Computed values

With r2SCAN + Boltzmann transport with a constant relaxation time, we obtain for orthorhombic HfNiSi in Pnma, No. 62 (r2SCAN-optimized geometry with lattice parameters b < a < c) (remark: this method missed its lab check on Hall coefficients for a constant mean free path; a component's sign depends on the scattering that is assumed) a weak-field ordinary Hall coefficient at 295 K with the magnetic field along the a axis of -157 ×10⁻¹⁰ m³/C, a normal Hall coefficient at 295 K (low field along b, negative for n-type conduction) of 28.5 ×10⁻¹⁰ m³/C, a low-field ordinary Hall coeff. (295 K, B ∥ c, n-type negative) of 83.3 ×10⁻¹⁰ m³/C and an orientationally averaged weak-field ordinary Hall coefficient at 295 K of -15.1 ×10⁻¹⁰ m³/C.